1. FeGe2 (P4_2/mnm): SevenNet-0 (machine-learned potential) formation energy per atom -0.01 eV/atom
2. SrCaZn2Si2 (P-3m1): DFT-PBEsol formation energy per atom -0.47 eV/atom
3. Lu5InWO12 (P1): DFT-PBEsol formation energy per atom -3.10 eV/atom
4. In3AlN3P (Cm): DFT-HSE06 formation energy per atom -0.21 eV/atom
5. In5Ga2N7 (I-4m2): DFT-PBEsol formation energy per atom -0.12 eV/atom
6. Co4Pt (Immm): r²SCAN+rVV10 formation energy per atom -0.05 eV/atom
7. ZrMoSi6 (P4/mmm): RPA@PBEsol (remark: doubtful: it includes the strain energy of another functional's geometry) formation energy per atom 0.10 eV/atom
8. La3FeIn (P4mm): r²SCAN+rVV10 formation energy per atom -0.17 eV/atom
9. Sc2GaAl3 (Pmm2): DFT-PBEsol formation energy per atom -0.52 eV/atom
10. AuCu2Zn (Pmmm): r²SCAN+rVV10 (remark: doubtful: it includes the strain energy of another functional's geometry) formation energy per atom -0.09 eV/atom
11. HfAgCu (P4/nmm): TM formation energy per atom -0.03 eV/atom
12. Cu2SnS3 (Imm2): DFT (LDA) (remark: doubtful: it includes the strain energy of another functional's geometry) formation energy per atom -0.43 eV/atom [lab value: Cu2SnS3 (phase not stated): formation enthalpy -263.79 kJ/mol (298 K, from measured reaction enthalpy plus reference data)]
13. LiScNiSi (F-43m): mBEEF formation energy per atom -0.64 eV/atom
14. CdHg2Zn3Se6 (Pmm2): DFT-PBEsol formation energy per atom -0.48 eV/atom
15. Zn5S3TeSe (P1): DFT-r2SCAN formation energy per atom -0.85 eV/atom
16. Ag3AsSe4 (P-43m): SevenNet-0 (machine-learned potential) formation energy per atom -0.09 eV/atom